ordered TiAuAl₀.₅Ga₁.₅ (Fmmm, no. 69) was studied in r²SCAN, where its avg. distance from Ga to its 12 NNs equals 2.820 angstrom.
Within PBEsol, Zr8Zn4In3Ga (Immm) is found to have an avg. distance from Ga to its 12 NNs of 2.970 angstrom.